Simulation summary

With HSE06, we obtain for Ba$_{3}$Mn$_{2}$O$_{6}$Sr in No. 5 (in the unit cell of Ba$_{3}$SrCu$_{2}$O$_{6}$) a computed E$_{g}$ of 0.00 eV.
With PET-OMat-S (machine-learned potential), we obtain for FeCoPtNi in P2/m a lowest q = 0 optical phonon frequency ν$_{opt}$ (minus sign if imaginary) of 91.26 cm⁻¹.